Sc3NiAl5 (P-62m), (10-10) surface, 17.3 Å film by SG4 -> work function 3.72 eV
GaAlB2P4 (Cm, #8) by vdW-DF-cx -> calculated smallest direct gap 0.939 eV
TlPdF3 (Pm-3m, #221), neutral Tl_Pd, cell size N_atoms = 40 by r2SCAN+SOC -> density of states within about 0.4 eV of the Fermi level 0.220 states/eV per atom
Li2MnBr5 (Cm), Cd substituting for Mn, 1 in 4 by LDA+U -> net spin moment of the cell 3 μB, largest spin moment on one atom 4.059 μB
ZrRuCoGa(110) slab (F-43m, #216), 8.6 Å thin film by PET-OMat-S (machine-learned potential) -> surface energy 1.84 J/m2
Ag3Au5Al6 (Amm2) by SevenNet-0 (machine-learned potential) -> volume 17.0 Å³/atom
In3Se(10-10) slab (R-3m, #166), 5.7 Å thin film by HSE06 hybrid DFT (remark: doubtful: it includes the strain energy of another functional's geometry) -> surface energy 0.34 J/m2
cubic perovskite BaNbO3, Rb_Ba, substituted fraction x = 1/8 by r2SCAN meta-GGA -> lattice constant a 4.092 Å, mean distance from the doped site to its 12 nearest neighbours 2.926 Å, change in volume per atom -0.562 %
Y2O3, (001) film, about 13 Å thick by HISS -> calculated band gap 3.95 eV
Ti4FeNi, film with its surfaces parallel to the (110) planes, t ≈ 8 Å, outermost Fe atoms replaced with Cu by HSE06 hybrid DFT -> calculated band gap 0.00 eV
VCuAl (P4/nmm, #129) by SCAN+rVV10 -> density of states within about 0.2 eV of the Fermi level 0.511 states/eV per atom
Ba2MnAs2O8 (P-1), Sn substituting for As, 1 in 4 by r2SCAN meta-GGA -> net spin moment of the cell 9 μB, largest spin moment on one atom 4.186 μB